{"formula": "tetragonal Mg5Cd2O7", "sg": "No. 139", "case": "+3% biaxial strain in the (001) plane", "xc": "PBE", "strain normal to the (001) plane [%]": -2.421}
{"formula": "hexagonal HfTiO2", "sg": "No. 174", "xc": "SevenNet-l3i5 (machine-learned potential)", "remark": "without LO-TO splitting", "top optical phonon [cm⁻¹]": 590}
{"formula": "rhombohedral ScAlO3", "sg": "No. 155", "xc": "PBE", "remark": "doubtful", "hole mass (harmonic mean over directions) [m_e]": 1.787}
{"formula": "SrCaZr2O6", "sg": "Imm2", "xc": "LDA", "lattice constant a [Å]": 5.724, "lattice constant b [Å]": 7.987, "lattice constant c [Å]": 5.697, "density [g/cm³]": 5.179, "mean distance to the nearest neighbour [Å]": 2.130, "shortest distance from O to its first shell of neighbours [Å]": 2.066}